Simulation summary

| Formula | System | Functional | Remark | Result |
|---|---|---|---|---|
| Mo–Br bond scission of MoBr* to Mo* + Br* over Mo(111) | - | r²SCAN+rVV10//rev-vdW-DF2 | the same calculation in rev-vdW-DF2 missed its lab check; only an estimate, as no saddle converged | energy barrier for the surface reaction from the adsorbed initial state 0.33 eV |
| reaction Rh(C2H4)2(acac)* → Rh(CH3C(O)CHC(CH2)O)(C2H4)2* + H* on Rh(211) precovered with 1.7 acac per nm² | 1.78 nm² cell, acac: acetylacetonate | r²SCAN+rVV10//rev-vdW-DF2 | the same calculation in rev-vdW-DF2 missed its lab check on clean surfaces' barriers; the slab's lower magnetic state isn't used | energy barrier for the surface reaction from the adsorbed initial state 0.70 eV |
| CH3CH2I(ads) → C2H5(ads) + I(ads) on Ru(0001) at a PF3 precoverage of 2.9 nm⁻² | supercell area of 1.02 nm² | rev-vdW-DF2 | this method missed its lab check on clean surfaces' barriers | energy barrier for the surface reaction from the adsorbed initial state 0.44 eV; Ea of the reverse step, with the products adsorbed apart as the reference 1.99 eV; transition-state energy relative to that on the clean surface, both referenced to the gas phase 0.21 eV |
| detachment of acac from SiH in SiHOC(CH3)(CHC(CH3)(O))* on Ir(100), with both fragments remaining adsorbed | acac: acetylacetonate | optB88-vdW//rev-vdW-DF2 | the same calculation in rev-vdW-DF2 missed its lab check | energy barrier for the surface reaction from the adsorbed initial state 0.31 eV |